Compound & Space group & Functional & Remark & Result \\
\hline
ZrNb$_2$N & P4/nmm & PET-OMat-S (machine-learned potential) & without LO-TO splitting & highest Γ-point phonon frequency 526 1/cm \\
ordered Sr$_{0.5}$Ca$_{0.5}$AuAl & P$\bar{3}$m1 & DFT-LDA & doubtful: it includes the strain energy of another functional's geometry & ΔE$_f$ -0.64 eV atom⁻¹ \\